Simulation summary

intermetallic LuZrRu₂ (space group Fm3̄m) was studied in PBEsol, where its bulk modulus equals 173 GPa.